Simulation summary

formula & case & method & remark & result \\
\hline
low-density a-InGaZnO$_4$ (ρ = 5.24 g/cm³) & Zn atom (neighbours O at 1.96, 1.97, 2.15 and 2.44 Å; H at 1.68 Å; nearest metal Zn at 2.50 Å; 1.68 Å from the defect) at interstitial H (charge -1; as H on metal; nearest metals Zn at 1.7 Å, Zn at 1.8 Å, Zn at 2.9 Å, In at 3.0 Å and Ga at 3.6 Å) & HSE06 ΔSCF on r2SCAN geometries & not checked against measurements; a learned potential made the glass; usually not the lowest form at this charge; includes a lasting rearrangement of the glass; without the cell's charged background, about 0.2 eV higher per unit of positive charge & Zn 2p core-level shift (CLS) from the mean Zn binding energy in the pristine film 0.10 eV \\
amorphous 2:1:1 indium-gallium-zinc oxide & Zn atom (neighbours O at 1.86, 1.91, 1.98 and 2.11 Å; nearest metal Zn at 2.72 Å), defect-free, quenched sample 3 & r2SCAN ΔSCF & not checked against measurements; a learned potential made the glass & Zn 2p core-level shift (CLS) from the mean Zn binding energy in the pristine film 0.02 eV \\
amorphous In-Ga-Zn oxide (In:Ga:Zn = 1:1:2) & Zn atom (neighbours O at 1.88, 1.88 and 2.09 Å; H at 1.72 Å; nearest metal In at 2.90 Å; 1.72 Å from the defect) at an O vacancy holding two H (charge +2; as one H on metal and a hydroxyl; the missing O was bonded to 3 In and 1 Zn; nearest metals Zn at 1.9 Å, In at 2.0 Å, In at 2.3 Å, In at 2.9 Å and Zn at 3.7 Å) & HSE06 ΔSCF on r2SCAN geometries & not checked against measurements; a learned potential made the glass; without the cell's charged background, about 0.2 eV higher per unit of positive charge & Zn 2p core-level shift (CLS) from the mean Zn binding energy in the pristine film 0.63 eV \\
Si-I & nearest-neighbor H$_\text{i}$–Zn$_\text{Si}$ pair, charge -1, atom: Zn with 1 H at 1.72 Å and 3 Si at 2.31 to 2.34 Å, part of the defect & HSE06 ΔSCF on r2SCAN geometries & such values missed their lab check, which had only other elements; one k-point can split like atoms by about 0.3 eV & Zn 2p binding energy minus that of zinc substituting for silicon in charge state -2 0.79 eV \\
amorphous 4:2:3 indium-gallium-zinc oxide & metal atom (of those within 4 Å) whose 1s level changes most at an O vacancy (charge +2) & LAK ΔSCF on r2SCAN geometries & not checked against measurements; a learned potential made the glass; without the cell's charged background, about 0.2 eV higher per unit of positive charge; some sites aren't minima in HSE06; some sites include a lasting rearrangement of the glass & average Zn 2p binding energy shift for 11 sites occupied by Zn, with respect to the Zn average in the defect-free film 0.49 eV; Zn 2p CLS (min. of 11 Zn sites, site BE minus average Zn BE in the defect-free film) -0.23 eV; Zn 2p BE shift vs. the defect-free film's Zn mean (highest of 11 sites occupied by Zn) 1.15 eV; Zn 2p BE shift vs. the defect-free film's Zn mean (average of the 3 sites with 3 O as bonded neighbors) 0.60 eV; Zn 2p BE shift vs. the defect-free film's Zn mean (average of the 8 sites with 4 O as bonded neighbors) 0.44 eV \\
wurtzite ZnO & nearest-neighbor v$_\text{O}$–N$_\text{O}$ pair, charge -1, atom: Zn with 1 N at 1.91 Å and 2 O at 2.02 Å, 1.8 Å from the defect & r2SCAN ΔSCF & such values missed their lab check, which had only other elements & Zn 2p core-level shift relative to the perfect crystal -0.49 eV; initial-state Zn 2p binding-energy shift with respect to the pristine crystal 0.30 eV; ΔE$_B$(Zn 2p) due to final-state effects (vs. the pristine host) -0.79 eV \\
amorphous 1:1:4 indium-gallium-zinc oxide & Zn atom (neighbours O at 1.97, 1.97, 2.03 and 2.06 Å; nearest metal In at 3.07 Å), defect-free, quenched sample 2 & LAK ΔSCF on r2SCAN geometries & not checked against measurements; a learned potential made the glass & Zn 2p core-level shift (CLS) from the mean Zn binding energy in the pristine film 0.20 eV \\
amorphous In-Ga-Zn oxide (In:Ga:Zn = 1:2:1) & Zn atom (neighbours O at 1.92, 1.95 and 1.99 Å; H at 1.73 Å; nearest metal Zn at 2.98 Å; 1.73 Å from the defect) at an O vacancy holding one H (charge -1; as H on metal; the missing O was bonded to 1 In, 2 Ga and 1 Zn; nearest metals Zn at 1.8 Å, In at 2.2 Å, Ga at 2.4 Å, Ga at 3.1 Å and Zn at 3.4 Å) & r2SCAN ΔSCF & not checked against measurements; a learned potential made the glass; it may ionize in a larger cell; metals trap two of the electrons, and in HSE06 such forms are almost never as stable as charge +1; without the cell's charged background, about 0.2 eV higher per unit of positive charge & Zn 2p core-level shift (CLS) from the mean Zn binding energy in the pristine film 0.02 eV \\
amorphous 3:1:2 indium-gallium-zinc oxide & Zn atom (neighbours O at 1.94, 2.03 and 2.03 Å; H at 1.65 Å; nearest metal In at 3.06 Å; 1.65 Å from the defect) at interstitial H (charge -1; as H on metal; nearest metals Zn at 1.7 Å, Zn at 1.7 Å, In at 3.0 Å, In at 3.2 Å and Ga at 3.3 Å) & r2SCAN ΔSCF & not checked against measurements; a learned potential made the glass; the structure isn't a minimum in HSE06; usually not the lowest form at this charge; includes a lasting rearrangement of the glass; without the cell's charged background, about 0.2 eV higher per unit of positive charge & Zn 2p core-level shift (CLS) from the mean Zn binding energy in the pristine film 0.03 eV \\
amorphous In-Ga-Zn oxide (In:Ga:Zn = 1:3:6) & Zn atom (with a share of the trapped electrons; neighbours O at 1.96, 1.98 and 2.03 Å; nearest metal Ga at 2.52 Å; 1.53 Å from the defect) at an O vacancy (charge 0; the missing O was bonded to 1 Ga and 3 Zn; nearest metals Zn at 1.5 Å, Ga at 1.5 Å, Zn at 2.0 Å, Zn at 2.3 Å and Zn at 3.4 Å) & LAK ΔSCF on r2SCAN geometries & not checked against measurements; a learned potential made the glass & Zn 2p core-level shift (CLS) from the mean Zn binding energy in the pristine film -0.12 eV \\
a-Al$_2$O$_3$/a-InGaZn$_4$O$_7$ stack & Zn atom (bonded to 6 O at 1.93 to 2.29 Å; 0.1 Å into the amorphous Al2O3 from the interface) in a stack & PBEsol ΔSCF on HSE06 geometries & atoms' shifts narrowly missed their lab check; one small model of the interface; includes this model's interface dipole & Zn 2p binding energy shift relative to the average inside the amorphous InGaZn$_4$O$_7$ -0.32 eV; ΔE$_B$(Zn 2p, initial state) relative to the amorphous InGaZn$_4$O$_7$ interior mean -0.72 eV; electronic relaxation contribution to the Zn 2p BE shift from the average over interior zinc atoms of the amorphous InGaZn$_4$O$_7$ 0.40 eV \\
amorphous 1:3:2 indium-gallium-zinc oxide & Zn atom (neighbours O at 1.96, 2.00 and 2.00 Å; H at 1.69 and 2.07 Å; nearest metal Ga at 2.94 Å; 1.69 Å from the defect) at an O vacancy holding two H (charge 0; as two H on metals; the missing O was bonded to 1 In, 1 Ga and 2 Zn; nearest metals Zn at 1.7 Å, Ga at 1.9 Å, Zn at 2.3 Å, In at 2.4 Å and Zn at 3.5 Å) & HSE06 ΔSCF on r2SCAN geometries & not checked against measurements; a learned potential made the glass & Zn 2p core-level shift (CLS) from the mean Zn binding energy in the pristine film -0.04 eV \\
amorphous Al2O3 on amorphous In3GaZn2O8 & Zn atom (bonded to 4 O at 1.93 to 2.03 Å; 2.4 Å from the defect's centre; 1.9 Å into the amorphous In3GaZn2O8 from the interface) at an O vacancy with added 2 H (charge +4; 2.0 Å into the amorphous In3GaZn2O8 from the interface) in a stack & HSE06 ΔSCF & atoms' shifts narrowly missed their lab check; one small model of the interface; includes a wider rearrangement of the stack; the passivant doesn't stay bonded at the defect & Zn 2p core-level shift relative to the same atom in the defect-free structure 1.24 eV \\
amorphous In-Ga-Zn oxide (In:Ga:Zn = 5:1:6) & Zn atom (neighbours O at 1.98, 2.07, 2.08 and 2.15 Å; H at 1.75 Å; nearest metal In at 2.97 Å; 1.75 Å from the defect) at an O vacancy holding two H (charge 0; as two H on metals; the missing O was bonded to 2 In and 1 Ga; nearest metals Ga at 1.8 Å, In at 2.1 Å, Zn at 3.0 Å, In at 3.2 Å and Zn at 3.4 Å) & LAK ΔSCF on r2SCAN geometries & not checked against measurements; a learned potential made the glass; includes a lasting rearrangement of the glass & Zn 2p core-level shift (CLS) from the mean Zn binding energy in the pristine film -0.06 eV \\
amorphous In-Zn mixed oxide with a molar In-to-Zn ratio of 1:3 & Zn atom (neighbours O at 2.00, 2.02, 2.12 and 2.39 Å; H at 1.62 Å; nearest metal Zn at 2.81 Å; 1.62 Å from the defect) at an O vacancy holding two H (charge 0; as two H on metals; the missing O was bonded to 1 In and 3 Zn; nearest metals Zn at 2.1 Å, Zn at 2.1 Å, Zn at 2.3 Å, In at 2.3 Å and Zn at 3.2 Å) & LAK ΔSCF on r2SCAN geometries & not checked against measurements; a learned potential made the glass & Zn 2p core-level shift (CLS) from the mean Zn binding energy in the pristine film 0.34 eV \\